Computed values

formula & case & functional & remark & Bader charge of the reacting Y atom at the transition state [e] & Bader charge of the reacting O atom at the transition state [e] & Bader charge of the reacting S atom at the transition state [e] & Bader charge of the reacting Cl atom at the transition state [e] \\
\hline
bare bixbyite-type Y2O3(111) & ligand transfer O* + SO2Cl2 → O-SO2Cl* + Cl*, which hands Cl to a top Y atom (originally bonded to 5 O), A = 1.94 nm² per surface cell & r²SCAN+rVV10 & the saddle covers only a later part of the step & 2.21 & -1.36 & 3.15 & -0.58 \\